Computed values

NbN (space group P6̄m2), oxygen interstitial (Oᵢ), at 1 bar O₂, assuming no compound formation by RPBE on rescaled r²SCAN geometries (remark: not checked against measurements) => log10 of the solubility in O atoms per host atom (100 °C) -15.1, log10 of the solubility in O atoms per host atom (400 °C) -10.7, log10 of the solubility in O atoms per host atom (800 °C) -8.7